Cl + As system (two neutral atoms in free space), lowest state found, E(AB) − E(A) − E(B) by scalar-relativistic r2SCAN (remark: not checked against measurements) => interaction energy ΔE_int at 0.5 Å 1105.5 eV, interaction energy ΔE_int at 0.6 Å 604.3 eV, interaction energy ΔE_int at 0.7 Å 353.8 eV, interaction energy ΔE_int at 0.8 Å 221.9 eV, interaction energy ΔE_int at 0.9 Å 145.2 eV, interaction energy ΔE_int at 1 Å 96.11 eV
an isolated pair of neutral Si and Ta atoms, lowest electronic state found, relative to the separate atoms by scalar-relativistic CCSD(T) (remark: not checked against measurements; lacks spin-orbit coupling, which matters here; less sure, as one determinant describes the pair poorly) => interaction energy ΔE_int at 1.4 Å 19.70 eV, interaction energy ΔE_int at 1.8 Å 0.530 eV
Cu + Re system (two neutral atoms in free space), lowest state found, E(AB) − E(A) − E(B) by scalar-relativistic PBE0 (remark: not checked against measurements) => interaction energy ΔE_int at 0.8 Å 420.5 eV, interaction energy ΔE_int at 0.9 Å 247.3 eV
an isolated pair of neutral Al and Pb atoms, lowest electronic state found, relative to the separate atoms by scalar-relativistic r2SCAN (remark: not checked against measurements) => interaction energy ΔE_int at 0.6 Å 892.6 eV, interaction energy ΔE_int at 0.7 Å 539.4 eV, interaction energy ΔE_int at 0.8 Å 338.5 eV, interaction energy ΔE_int at 0.9 Å 213.0 eV